Computed values

compound; symmetry; case; functional; κ_L along the highest-κ_L direction (BTE, HSE06, 300 K) [W/m·K]; Tr(κ_L)/3 of the isotope-pure crystal at 300 K from the phonon Boltzmann equation with HSE06 [W/m·K]; Γ_4ph/Γ_total of heat-carrying modes (300 K, BTE, HSE06) [%]; mean free path above which phonons carry half of the heat at 300 K (Boltzmann transport, HSE06) [nm]; 300 K lattice thermal conductivity (LTC) along a from the Peierls–Boltzmann equation using HSE06 [W/m·K]; HSE06-BTE κ_l ∥ b at 300 K [W/m·K]
TlSbO4; P21/c; temperature: 300; HSE06 hybrid DFT; 10.08; 8.00; 7.9; 18.2; 6.78; 7.33
zircon-type O4ScV; -; temperature: 300; HSE06 hybrid DFT; 3.59; 3.50; 15.7; 2.5; 3.59; 3.59